{"compound": "BaSn2O3(100) surface", "space_group": "Imma, orthorhombic", "system": "9.2 Å thin film", "method": "MS-B86bl", "calculated E_g [eV]": 1.0}
{"compound": "orthorhombic EuI2(001) surface", "space_group": "Pbca, orthorhombic", "system": "8.1 Å thin film", "method": "HSE", "calculated E_g [eV]": 3.0}
{"compound": "Nb3VN4", "space_group": "P3m1", "method": "HSE12+SOC", "calculated E_g [eV]": 0.0}
{"compound": "W7Mo5(100) surface", "space_group": "C2/m, monoclinic", "system": "13.3 Å thin film", "method": "HSE12s", "calculated E_g [eV]": 0.0}
{"compound": "Pt2Pd3Zn2", "system": "film with its surfaces parallel to the (100) planes, ~13 Å thick, indexed on the ordered crystal's axes", "method": "HSE", "calculated E_g [eV]": 0.0}
{"compound": "Zn2SnAs3(010) surface", "space_group": "Cc, monoclinic", "system": "12.2 Å thin film", "method": "HSE", "calculated E_g [eV]": 0.0}
{"compound": "AuCu5Sn6(11-20) surface", "space_group": "R-3, rhombohedral", "system": "7.2 Å thin film", "method": "vdW-DF-cx", "calculated E_g [eV]": 0.0}
{"compound": "MgSc4AgZn2(11-20) surface", "space_group": "R-3m, rhombohedral", "system": "4.8 Å thin film", "method": "r2SCAN+SOC", "calculated E_g [eV]": 0.0}
{"compound": "Cd4SeTeS2", "space_group": "Amm2, orthorhombic", "method": "PBE0@PBE", "calculated E_g [eV]": 1.8}
{"compound": "Ti3MoGa2", "space_group": "P4/mmm, tetragonal", "method": "r2SCAN+SOC", "calculated E_g [eV]": 0.0}
{"compound": "ScNi2Zn(110) surface", "space_group": "P4/mmm, tetragonal", "system": "4.4 Å thin film", "method": "GGA-PBEsol", "calculated E_g [eV]": 0.0}
{"compound": "ScMnFe2C", "space_group": "P4/mmm, tetragonal", "method": "HSE12", "calculated E_g [eV]": 0.0}
{"compound": "zinc-blende MgSe", "space_group": "F-43m", "experiment": "band gap = 4.05 eV (zinc blende, 300 K)", "method": "DD-r2SCANH", "calculated E_g [eV]": 4.6}
{"compound": "TiNi2Si3", "space_group": "I4/mmm, tetragonal", "method": "HSE", "calculated E_g [eV]": 0.0}
{"compound": "Sc2S2Te", "space_group": "Immm, orthorhombic", "method": "HISS", "calculated E_g [eV]": 2.0}
{"compound": "HfTe3Se", "space_group": "Ama2", "method": "HSE", "calculated E_g [eV]": 0.0}